First-principles data

## S diffusion in Mo (bulk)
r2SCAN results
remark: this method missed its lab check
relative energy of substitutional S, referenced to the most stable S state there: 0.00 eV
ΔE of the S interstitial or interstitialcy vs. the most stable S configuration there: 2.59 eV